| crystal | system | theory | remark | result |
|---|---|---|---|---|
| BaSnO3 with the perovskite structure | (111)-oriented single-domain R-3c film, misfit strain um = 0%, pseudocubic axes ordered a ≤ b ≤ c, 0 K, fixed-strain boundary conditions | DFT-PBEsol | not checked against measurements; its symmetry isn't settled; the gap is narrow, which makes responses unsure | relative permittivity normal to the film between −1 and +1 MV/cm 22.2; induced OOP polarization at a bias field of 1 MV/cm 1.88 μC/cm2; ESD (1 MV/cm, field normal to film) 0.94 J/cm³ |
| bare Si(100) in the p(2×2) buckled-dimer reconstruction | C atom (in C2H5; bonded to 3 H and C) of reacted AlEt3 (split into C4H10Al (on Si) and C2H5 (on Si)), adsorbed at a surface density of 0.85 × 10¹⁴ per cm² | HSE06 ΔSCF on r2SCAN+rVV10 geometries | not checked against measurements; other products may be lower | C 1s chemical shift ΔEb against C with 3 H and one C as neighbours in a free triethylaluminium (TEAl) molecule -0.77 eV |